DFT results

[MACE-MPA-0 (machine-learned potential)] La2Y2Lu2O9 (P3m1, No. 156): single-crystal elastic constant C11 = 190.8 GPa, single-crystal elastic constant C12 = 145.8 GPa, single-crystal elastic constant C13 = 88.85 GPa, single-crystal elastic constant C33 = 162.7 GPa, single-crystal elastic constant C44 = 63.92 GPa